First-principles data

Crystal  Space group  System  Method  Remark  Result
β-Si3N4  P63/m  Sb on Si's site, charge -1, atom: Sb with 4 N at 2.04 to 2.53 Å, part of the defect  r²SCAN  -  ground-state q_Bader(Sb) 1.66 e
one Sb interstitial in FSG (SiOF) with 7% F  -  charge state q = +1, lowest-energy site per supercell, averaged over supercells  r²SCAN  the glass is a bond-switching model  Bader charge of Sb 0.86 e; total spin moment of the cell 2 μB